Calculations on yttrium manganese palladium silicide (YMnPdSi2) in I-4m2 with r²SCAN yield a total magnetic moment per atom of 0.00 μB per atom.
With r²SCAN+rVV10, we obtain for cesium copper plutonium telluride (CsCuPuTe3) in Cmcm a total magnetic moment per atom of 0.00 μB per atom.
Calculations on Cs2S6SbU in R-3m with r²SCAN+rVV10 yield a total magnetic moment per atom of 0.00 μB per atom.
With r²SCAN+rVV10, we obtain for CuC10N2H6I4Br2 in P-1 a total magnetic moment per atom of 0.04 μB per atom.
With r²SCAN+U, we obtain for radium iron ruthenium oxide (RaFeRuO6) in P312 a total magnetic moment per atom of 0.00 μB per atom.
With r²SCAN, we obtain for the V-Ni-Ga compound VNiGa in P6_3/mmc a total magnetic moment per atom of 0.00 μB per atom.
With r²SCAN+rVV10, we obtain for cesium rubidium copper chloride (CsRb2Cu2Cl6) in C2/m a total magnetic moment per atom of 0.09 μB per atom.
With r²SCAN, we obtain for gadolinium tungsten oxide (Gd2WO6) in P2_12_12_1 a total magnetic moment per atom of 0.00 μB per atom.
With r²SCAN, we obtain for the Nb-Cr-Ru compound Nb3Cr2Ru in P4/mmm a total magnetic moment per atom of 0.13 μB per atom.
With r²SCAN, we obtain for LaNi3In2 in P-62m a total magnetic moment per atom of 0.08 μB per atom.
Calculations on ytterbium silicide (Yb5Si3) in P6_3/mcm with r²SCAN yield a total magnetic moment per atom of 0.17 μB per atom.
With r²SCAN+rVV10, we obtain for C2I2O2Re in R-3 a total magnetic moment per atom of 0.00 μB per atom.
With r²SCAN+rVV10, we obtain for BrHINp in R3m a total magnetic moment per atom of 0.00 μB per atom.
With r²SCAN, we obtain for yttrium copper sulfide (Y3CuS2) in Immm a total magnetic moment per atom of 0.06 μB per atom.
Calculations on the Mn-Co-Rh compound MnCoRh2 in P4/mmm with r²SCAN yield a total magnetic moment per atom of 2.04 μB per atom.
Calculations on cerium palladium platinum phosphide (Ce2PdPtP2) in P-6m2 with r²SCAN yield a total magnetic moment per atom of 0.34 μB per atom.